Simulation summary

At the EAM (force field) level, tetragonal Al<sub>4</sub>Fe<sub>5</sub>W [P4/mmm] shows a bulk modulus of 81 GPa.

At the optPBE-vdW level, rhombohedral AgCa<sub>2</sub>Pd<sub>3</sub> [R-3m] shows a bulk modulus of 84 GPa.

At the HSE12s level, orthorhombic Ba<sub>2</sub>Cu<sub>2</sub>O<sub>3</sub>S [Fmmm] shows a bulk modulus of 86 GPa.

At the rVV10 level, triclinic As<sub>4</sub>OS<sub>3</sub> [P1] shows a bulk modulus of 25 GPa.

At the MACE-MPA-0 (machine-learned potential) level, CaCo2SiP [I4mm] shows a bulk modulus of 88 GPa.

According to r2SCAN meta-GGA, CaHgO2 [C2/m] has a bulk modulus of 77 GPa.

According to PET-OMAD-S (machine-learned potential), Ti2Pt2GeSi [R3m] has a bulk modulus of 164 GPa.

At the PET-OMat-S (machine-learned potential) level, tetragonal C<sub>6</sub>SiSn [I-4] shows a bulk modulus of 244 GPa.